Computed values

RuGeS (Pmn21), neutral S interstitial, 24-atom cell, from the pure elements | MACE-MPA-0 (machine-learned potential) (remark: doubtful) | formation energy 1.40 eV
GaAlNP (P3m1), neutral Al-on-Ga antisite, 36-atom cell, from the pure elements | GGA-PBEsol (remark: doubtful: it includes the strain energy of another functional's geometry) | formation energy -1.14 eV
gallium nitride (GaN), neutral vacancy on the Ga sublattice (V_Ga), N-rich limit, 36-atom supercell | GGA-PBEsol (remark: doubtful: it includes the strain energy of another functional's geometry) | formation energy 6.20 eV
HfS3SeZr (P3m1, no. 156), neutral vacancy on the S sublattice (V_S) (site 2 of 3), 24-atom cell, chemical potentials of the pure elements | DFT-LDA (remark: doubtful: it includes the strain energy of another functional's geometry) | formation energy 4.29 eV
tetragonal BTO, neutral vacancy on the O sublattice (V_O) (next to 1 Ti), 30-atom cell, chemical potentials of the pure elements | GGA-PBEsol | formation energy 5.44 eV
GeO6Si2 (C2, no. 5), neutral vacancy on the Ge sublattice (V_Ge), 36-atom cell, chemical potentials of the pure elements | SevenNet-l3i5+D3(BJ) (machine-learned potential) | formation energy 12.28 eV
BaCaNb2O6 (Amm2, no. 38), neutral vacancy on the O sublattice (V_O) (6-fold site), 30-atom cell, chemical potentials of the pure elements | GGA-PBE | formation energy 6.16 eV
MgO3Zn2 (P3m1, no. 156), neutral vacancy on the O sublattice (V_O) (site 5 of 6), 36-atom cell, chemical potentials of the pure elements | GGA-PBEsol | formation energy 4.85 eV
Hf2O8TiZr (Pm, no. 6), neutral Zr self-interstitial (Zr_i), 24-atom cell, chemical potentials of the pure elements | SCAN (remark: doubtful: it includes the strain energy of another functional's geometry) | formation energy 3.31 eV
AgCuRu (I4mm, no. 107), neutral vacancy on the Ru sublattice (V_Ru), 27-atom cell, chemical potentials of the pure elements | GGA-PBEsol | formation energy 0.10 eV
MoReS8W2 (Pmm2, no. 25), neutral Mo self-interstitial (Mo_i), 24-atom cell, chemical potentials of the pure elements | PET-OMat-S (machine-learned potential) (remark: doubtful: it includes the strain energy of another functional's geometry) | formation energy 2.24 eV
Al2AsP (P3m1, no. 156), neutral vacancy on the Al sublattice (V_Al) (next to 3 As and 1 P), 32-atom cell, chemical potentials of the pure elements | GGA-PBE (remark: doubtful: it includes the strain energy of another functional's geometry) | formation energy 3.68 eV
HZO (HfZrO4) (I-4m2, no. 119), neutral vacancy on the O sublattice (V_O) (next to 1 Hf and 2 Zr), 30-atom cell, chemical potentials of the pure elements | GGA-PBEsol | formation energy 6.59 eV
Ge3N4 (P31c), neutral N vacancy (site 3 of 4), 28-atom cell, N-rich | DFT-LDA (remark: doubtful: it includes the strain energy of another functional's geometry) | formation energy 3.46 eV
WMoO6 (P4mm), neutral O vacancy (next to 1 W), 32-atom cell, from the pure elements | r2SCAN meta-GGA | formation energy 3.53 eV
GaInO3 (R32, no. 155), neutral Ga-on-In antisite defect (Ga_In), 40-atom cell, chemical potentials of the pure elements | PW91 (remark: doubtful: it includes the strain energy of another functional's geometry) | formation energy -1.08 eV
Al2GaN4Sc (Pm, no. 6), neutral vacancy on the Al sublattice (V_Al) (site 2 of 2), 32-atom cell, chemical potentials of the pure elements | r2SCAN meta-GGA | formation energy 9.07 eV
BiScSeTe2, neutral vacancy on the Bi sublattice (V_Bi) in a sheet, 20-atom cell, chemical potentials of the pure elements | GGA-PBE (remark: doubtful: it includes the strain energy of another functional's geometry) | formation energy 1.38 eV
Cd2S5Zn3 (Cm, no. 8), neutral Cd self-interstitial (Cd_i), 30-atom cell, chemical potentials of the pure elements | MACE-MPA-0+D3(BJ) (machine-learned potential) | formation energy 2.55 eV
PZT 50/50 (Pb2ZrTiO6) (P4mm, no. 99), neutral vacancy on the Pb sublattice (V_Pb), 30-atom cell, chemical potentials of the pure elements | PET-MAD-S 1.6+D3(BJ) (machine-learned potential) | formation energy 4.68 eV
MgO2Zn (P3m1, no. 156), neutral vacancy on the O sublattice (V_O) (next to 1 Mg and 3 Zn), 32-atom cell, chemical potentials of the pure elements | MACE-MPA-0+D3(BJ) (machine-learned potential) | formation energy 4.94 eV
CoFeNi (P3m1, no. 156), neutral Ni-on-Fe antisite defect (Ni_Fe), 27-atom supercell at +1.5% equibiaxial strain parallel to (0001), pure elements as reservoirs | PET-OMat-S (machine-learned potential) | formation energy -0.23 eV
Ge3Si (P-4m2), neutral Ge vacancy (next to 4 Ge), 32-atom cell, Ge-rich | GGA-PBEsol | formation energy 2.59 eV
AlBi2Ga (P3m1, no. 156), neutral Al self-interstitial (Al_i), 36-atom cell, chemical potentials of the pure elements | r2SCAN meta-GGA | formation energy 1.73 eV